DFT-PBEsol gives AuKCsAs (Ama2) (constrained to the RbKAuAs lattice) (remark: without LO-TO splitting) a maximum zone-center phonon frequency (no LO-TO splitting) of 219 cm-1.
HSEsol predicts that PbCaSe2 (P4/mmm) (constrained to the SrPbSe2 lattice) has a calculated Eg^dir of 1.234 eV.
DFT-r2SCAN gives Zn2FeMn (Fm-3m) a DOS within ~0.2 eV of EF of 0.499 states/eV per atom, a ⟨vF⟩ of 5.097 10⁵ m/s, a spin polarization P close to the Fermi level of -38.49 % and a largest on-site spin moment of 3.692 μ_B.
DFT-HSE06 gives SrAlInSnO6 (R3) a calculated Eg^dir of 3.901 eV.